Computed values

According to r2SCAN+rVV10, a (10-13)-oriented surface of GaSnSb (gallium tin antimonide) (P63/mmc) has an E_vac − E_F of 4.6 eV.

According to DFT-PBEsol, intermetallic HoIr3 (Pm-3m) has a bulk modulus B of 245 GPa.

According to DFT-r2SCAN, CaZrO (calcium zirconium oxide) (P3m1) has a ΔE_f of -2.0 eV per atom.

According to r2SCANh, Ba3SrTi2Re2O12 (Pn-3m) has a density ρ of 7.58 g/cm³ and an E_compound − E_competing phases of 4 meV atom⁻¹.

According to DFT-PBEsol, a (11-20)-oriented surface of Zr3O (zirconium oxide) (P6222) has an E_vac − E_F of 4.0 eV.

At the r2SCAN+rVV10 level, BiPtAlSe4 (C2/m) shows a density ρ of 7.21 g/cm³, an E_compound − E_competing phases of 76 meV atom⁻¹ and an E_coh of 3.89 eV per atom.

At the DFT-r2SCAN level, Mn2IrAl (Cmcm) shows a volume of 14 Å³ per atom.

According to DFT-r2SCAN, Ba2ThZr4N8 (barium thorium zirconium nitride) (I4mm) has a volume of 16 Å³ per atom.